{"formula": "Al", "sg": "Fm-3m, #225", "case": "relaxed shear on the (111) plane in the [11-2] direction at a fixed hydrostatic pressure of −2 GPa, stress and strain measured from equilibrium at that pressure", "xc": "DFT (r2SCAN)", "remark": "past the first instability in r2SCAN", "lowest Christoffel eigenvalue ρv² over all propagation directions at 17.5% shear strain [GPa]": 7.0}
{"formula": "the gas-phase dissociative ionization e⁻ + CO(OH)2 → HOCO2 + H⁺ + 2 e⁻", "case": "parent molecule: carbonic acid", "xc": "ωB97M-V//ωB97X-D3(BJ)", "E_th (thermochemical, 0 K) [eV]": 18.14}
{"formula": "clean TiN(100)", "case": "reaction Hf(NEtMe)4 → C12H31HfN4* + H* (by C-H scission, with the H going to the surface's N; Hf(NEtMe)4 = tetrakis(ethylmethylamido)hafnium), 10 Pa gas pressure, 1.16 nm² cell", "xc": "transition-state theory on r²SCAN+rVV10", "remark": "this method missed its lab check on sticking probabilities; crowded by its periodic images; the product can fall back, so it assumes a further step that takes 1 s; with estimated vibrations", "base-10 logarithm of the per-site net rate in s⁻¹ at 150 °C, assuming no competing reactions": -12.7, "base-10 logarithm of the per-site net rate in s⁻¹ at 250 °C, assuming no competing reactions": -10.5, "base-10 logarithm of the per-site net rate in s⁻¹ at 350 °C, assuming no competing reactions": -8.9, "base-10 logarithm of the per-site net rate in s⁻¹ at 450 °C, assuming no competing reactions": -9.1}
{"formula": "gas-phase reaction Si(CH3)3(NHSi(CH3)3) + cyclo[OSiH2OSiH2] → Si(CH3)3(NHSiH2OSiH2OSi(CH3)3)", "case": "second reactant: a molecular model of a siloxane ring of two Si; surface modeled: silica", "xc": "r²SCAN-D4//ωB97X-D3(BJ)", "remark": "not checked against measurements", "ΔH‡(298 K) relative to separated reactants on the singlet surface [kJ mol⁻¹]": 43.4}
{"formula": "gaseous SiH4", "case": "name: silane", "xc": "r²SCAN-D4//ωB97X-D3(BJ)", "remark": "this method's mean absolute error is over its lab check's limit", "ionization energy without geometry relaxation [eV]": 12.29}
{"formula": "gas-phase ion-pair formation e⁻ + IrCp(C2Me2)(CO) → Ir(C2Me2)(CO)⁺ + Cp⁻ + e⁻", "case": "C2Me2: 2-butyne", "xc": "B2GP-PLYP-D3(BJ)//ωB97X-D3(BJ)", "remark": "not checked against measurements", "E_th (thermochemical, 0 K) [eV]": 9.17}
{"formula": "ScSi", "sg": "Cmcm, #63", "case": "Sc excess of 0.2 at.%", "xc": "r²SCAN + transition-state theory with r²SCAN vibrations", "remark": "this method missed its lab check on diffusion in compounds; a lower path may exist", "E_a(D_f.u., ∥ a, 300 °C) for net transport of whole formula units, non-tracer [eV]": 4.42, "log10 of the mass-transport (not tracer) diffusion coefficient of whole formula units in cm²/s at 100 °C along the a axis": -60.9, "log10 of the mass-transport (not tracer) diffusion coefficient of whole formula units in cm²/s at 300 °C along the a axis": -40.1, "log10 of the mass-transport (not tracer) diffusion coefficient of whole formula units in cm²/s at 400 °C along the a axis": -34.3, "frequency factor D_0 for net diffusion of complete formula units along [100], not tracer diffusion [cm²/s]": 0.07, "ΔV* for diffusion of whole formula units ∥ a (net transport, not tracer) [atomic volumes]": 1.35}
{"formula": "solution reaction H2O + Si(OH)3(OAs(OH)2) → As(OH)3 + Si(OH)4 (solvent: water)", "case": "1 M undissociated species in pure water, implicit solvent only", "xc": "DLPNO-CCSD(T)/CBS//B3LYP-D4 plus ωB97M-V/SMD solvation", "remark": "checked against only a few measurements", "change in Gibbs energy on reaction at 25 °C [kJ mol⁻¹]": -7.4}